Calculated properties

## CuIn3 (#11)
r2SCAN+SOC results
density of states N(E) averaged over approximately EF ± 0.2 eV: 0.354 states/eV per atom

## FeIr2Pd (R3m)
MACE-MPA-0 (machine-learned potential) results
atomic volume: 14.0 Å³ per atom

## Zr2VS4Te2 (#8), neutral lithium interstitial defect (Li(i)), 27-site supercell, all Δμ = 0 relative to the elemental phases
SevenNet-l3i5 (machine-learned potential) results
remark: doubtful: it includes the strain energy of another functional's geometry
defect formation energy: -2.15 eV

## Ta3WMn2 (P4/mmm)
MACE-MPA-0 (machine-learned potential) results
min. optical phonon freq. at Γ (imag. as negative): 76.44 1/cm